Calculated properties

## clean ruthenium (0001) surface, reaction Ru(EtCp)2 → C14H17Ru* + H* (by C-H scission; Ru(EtCp)2 = bis(ethylcyclopentadienyl)ruthenium) at a full inhibitor layer of 1,2-ethanedithiol (bound by ethanedithiol → C2H5S2* + ½ H2; 3.2 per nm²), less one molecule per cell,, 1.57 nm² surface unit cell
r2SCAN+rVV10 results
reacting C-H distance at the transition state: 1.49 Å
reacting H-Ru distance at the transition state: 1.67 Å
reacting C-Ru distance at the transition state: 2.12 Å

## bare Cu(111), reaction HfCp(NMe2)3 → C11H22HfN3* + H* (by C-H scission; HfCp(NMe2)3 = (cyclopentadienyl)tris(dimethylamido)hafnium) at a full inhibitor layer of pyrrole (bound by pyrrole → C4H4N* + ½ H2; 4.0 per nm²), 1.48 nm² cell
r2SCAN+rVV10 results
remark: an unconfirmed saddle; the inhibitors move aside, over an unknown barrier
reacting C-H distance at the transition state: 1.72 Å
reacting H-Cu distance at the transition state: 1.86 Å
reacting C-Cu distance at the transition state: 3.39 Å

## clean tungsten (110) surface, reaction HfCp(NMe2)3 → C11H22HfN3* + H* (by C-H scission; HfCp(NMe2)3 = (cyclopentadienyl)tris(dimethylamido)hafnium) at a full inhibitor layer of methanethiol (bound by MeSH → CH3S* + ½ H2; 8.1 per nm²), 1.48 nm² surface unit cell
r2SCAN+rVV10 results
reacting C-H distance at the transition state: 1.79 Å
reacting H-W distance at the transition state: 1.94 Å
reacting C-W distance at the transition state: 3.41 Å